compound	symmetry	theory	calculated max. energy gap near EF [eV]	calculated HOMO-LUMO gap [eV]
rhombohedral YAl3O6	#146	r²SCAN	5.893	5.893